When the recoil ejection of AlO from the surface of aluminum (111) (clean starting surface, added oxygen coverage 3.6 nm⁻²) (collective kick of the AlO unit (shared ligands in) along the surface normal, outward, 6 Al–Al, 1 Al–O and 2 O–Al bonds to the surface, Al at −0.61 Å relative to the highest atom, 0.83 nm² cell, 0 K, one 12.33 eV trajectory) is calculated with r2SCAN molecular dynamics, the height gain of the AlO after 63.91 fs is 3.53 Å, the height gain of the AlO after 77.68 fs is 4.02 Å, the height gain of the AlO after 93.59 fs is 4.51 Å, the height gain of the AlO after 112.84 fs is 5.03 Å, the height gain of the AlO after 133.06 fs is 5.54 Å and the height gain of the AlO after 152.97 fs is 6.01 Å.